{"compound": "second configuration of the Σ9(114) grain boundary in copper", "method": "r2SCAN meta-GGA", "GB energy [J m⁻²]": 0.773, "excess volume ΔV/A [angstrom]": 0.273, "specific resistance γR [fΩ m²]": 0.102}
{"compound": "(213̄0) grain-boundary interface in ruthenium", "method": "r2SCAN (VASP, on a learned potential's structure, mesh ang: 32)", "GB energy [J m⁻²]": 1.922}
{"compound": "Σ5 (210) coincidence site lattice (CSL) boundary in Mo", "method": "HSE06 (VASP, on a learned potential's structure, coarse mesh)", "GB energy [J m⁻²]": 2.482}